DFT results

| compound | symmetry | case | method | result |
|---|---|---|---|---|
| A15 V3Pd | - | Nb replacing Pd, 1 in 8 | DFT (PBEsol) | energy of substitution 0.68 eV |
| TiZn6 | R-3m | - | DFT (r2SCAN) | V/N 15.1 Å³/atom |
| ZrSnS4 | Pmn2_1 | 2D form, 1 layer | r²SCAN+SOC | ionization potential (IP) 6.89 eV |
| RuSb (010) surface | Pnma | 9.5 Å film | PET-OMat-S (machine-learned potential) | E_surf 1.44 J m-2 |
| Y6PtTe3S2 | C2/m | Br replacing S, 1 in 8 | DFT (r2SCAN) | a-axis lattice constant 7.238 Å; cell length b 12.52 Å; unit-cell edge length c 7.413 Å; mean distance between the dopant and its 6 nearest neighbours 3.038 Å; lattice volume change on a per-atom basis 0.985 % |
| MnAlB (010) surface | C2/m | 7.3 Å film | DFT (LDA) | DOS within ~0.2 eV of E_F 0.574 states/eV per atom; spin polarisation of the electronic states near the Fermi level -34.99 %; largest single-site spin moment (m_max) 2.748 Bohr magnetons |
| Ru2PtNi (11-20) surface | R3m | 4.0 Å film | DFT (r2SCAN) | DOS within ~0.2 eV of E_F 1.497 states/eV per atom |
| La2ZnIrO6 | P21/c | (010) surface, 5.7 Å film | r²SCAN+D3(BJ) | largest single-site spin moment (m_max) 0.518 Bohr magnetons |